{"compound": "cubic Sc2O3", "space_group": "Ia-3", "system": "Zr on Sc's site next to Zr on Sc's site, charge -2, on the Sc site with 6 O at 2.08 to 2.16 Å, atom: Zr with 6 O at 2.04 to 2.46 Å, part of the defect", "method": "r2SCAN ΔSCF", "remark": "such values missed their lab check, which had only other elements; less sure, as charge may have moved towards the hole", "Zr 3d core-level binding energy shift relative to substitutional Zr on the Sc site in charge state +1 [eV]": -3.02, "final-state contribution to the Zr 3d core-level shift relative to Zr on the Sc site in charge state +1 [eV]": -1.24}
{"compound": "Hf0.5Zr0.5O2/SiO2/(001) Si heterostructure", "system": "Zr atom (bonded to 5 O at 2.00 to 2.37 Å and 1 H at 2.28 Å; bonded to the added H; 4.8 Å into the amorphous Hf0.5Zr0.5O2 from the SiO2/Hf0.5Zr0.5O2 interface nearest the channel's upper face) at interstitial H (charge -1; 4.4 Å into the amorphous Hf0.5Zr0.5O2 from the SiO2/Hf0.5Zr0.5O2 interface nearest the channel's lower face) in a stack", "method": "PBEsol ΔSCF on HSE06 geometries", "remark": "atoms' shifts narrowly missed their lab check; one small model of the interface; includes a wider rearrangement of the stack; a final state kept from drawing electrons into an empty level", "ΔEB(Zr 3d) referenced to the average line position inside the a-Hf0.5Zr0.5O2 layer without the defect [eV]": -0.13, "initial-state (IS) core-level shift ΔEIS of Zr 3d, with the mean binding energy inside the defect-free amorphous Hf0.5Zr0.5O2 taken as zero [eV]": -0.05, "ΔBE(Zr 3d), final-state component, w.r.t. avg. BE inside defect-free a-Hf0.5Zr0.5O2 [eV]": -0.08}
{"compound": "monoclinic zirconium(IV) oxide", "space_group": "P2_1/c", "system": "lanthanum substitutional on zirconium adjacent to fluorine in an interstitial position, charge -2, atom: Zr with 7 O at 2.01 to 2.32 Å and 1 F at 2.25 Å, 2.3 Å from the defect", "method": "HSE06 ΔSCF on r2SCAN geometries", "remark": "such values missed their lab check, which had only other elements", "Zr 3d core-level shift relative to the perfect crystal [eV]": -0.36}
{"compound": "ordered Hf0.5Zr0.5O2", "space_group": "Pc", "system": "tantalum substitutional on hafnium adjacent to a vacancy on the oxygen sublattice, polar orthorhombic phase, Hf and Zr in alternate (001) planes, charge -3, on the O site with 2 Zr at 2.04 to 2.16 Å and 1 Hf at 2.13 Å, atom: Zr with 6 O at 2.20 to 2.48 Å and 1 Ta at 2.79 Å, 1.8 Å from the defect", "method": "r2SCAN ΔSCF", "remark": "such values missed their lab check, which had only other elements; less sure, as charge may have moved towards the hole", "Zr 3d core-level shift relative to the perfect crystal [eV]": -2.83, "final-state term of the Zr 3d CLS (referenced to the defect-free bulk) [eV]": -1.18}